Calculated properties

r2SCAN+rVV10 run on BaAg₂InTe₄ (#121) finished: real relative permittivity (n² − k²) at 633 nm = 10, optical dielectric constant (imaginary part, 633 nm) = 4.7
r2SCAN+rVV10 run on tetrafluorobenzene (#14) finished: a-axis hole mass m_h,a = 1.5 m_0, effective mass of holes along c* = 24 m_0, hole mass along the b-axis = 31 m_0
DFT (r2SCAN) run on CaRu₂GaP (#107) finished: real relative permittivity (n² − k²) at 633 nm = 4.5, optical dielectric constant (imaginary part, 633 nm) = 15
DFT (r2SCAN) run on TlHfTaO₆ (#102) finished: formation energy from the elements = -2.65 eV/atom
DFT (r2SCAN) run on LiAcPuO6 (P312) finished: Pu 5f orbital occupancy per atom = 4.7, DOS-weighted average of E − E_VBM over occupied Pu 5f states = -2.45 eV, O 2p orbital occupancy per atom = 4.5, DOS-weighted average of E − E_VBM over occupied O 2p states = -2.20 eV
DFT (r2SCAN) run on PtBiSb (P213), 121Sb Mössbauer spectrum finished: Sb Mössbauer isomer shift with respect to InSb = -0.37 mm/s, Sb quadrupole coupling constant = -1.38 mm/s, Sb-site V_zz = 3.15 ×10²¹ V/m², asymmetry parameter of the electric field gradient at Sb = 0.00
DFT (r2SCAN) run on MoAlP (I4mm) finished: B_0 = 178 GPa
DFT (r2SCAN) run on Na₄CdH₆ (#9) finished: volume per atom = 16.2 Å3/atom